Simulation summary

## tetragonal intermetallic Zr2InAl (space group I-4m2, tetragonal)
DFT-PBEsol results
volume: 20.5 Å³ per atom

## cubic intermetallic ZnGaBi(110) surface (space group F-43m, cubic), film 13.9 angstroms in thickness
rev-vdW-DF2 results
computed band gap: 0.00 eV

## orthorhombic strontium calcium gallium oxide (SrCaGa4O8) (space group Imm2, orthorhombic), F_i[0], 28-atom host supercell, chemical potentials taken from the elemental phases
SevenNet-l3i5+D3(BJ) (machine-learned potential) results
formation energy: -1.43 eV

## tetragonal intermetallic TaIrNiZn(100) surface (space group I-4m2, tetragonal), film 3.9 angstroms in thickness
MVS results
work function: 4.26 eV

## monoclinic ScAl2B3N6 (space group Cm, monoclinic)
MACE-MPA-0+D3(BJ) (machine-learned potential) results
formation energy: -1.11 eV per atom

## trigonal yttrium gold silicide (YAuSi) (space group P31m, trigonal)
HSE03 results
density of states within about 0.4 eV of the Fermi level: 0.155 states/eV per atom

## BaSi2 (space group P4332), neutral Ba vacancy, 48-atom cell, Ba-rich
PET-OMat-S+D3(BJ) (machine-learned potential) results
formation energy: 2.68 eV

## orthorhombic distrontium cuprate (Sr2CuO3) (space group Immm, orthorhombic)
DFT-HSE06 results
density of states within about 0.4 eV of the Fermi level: 0.095 states/eV per atom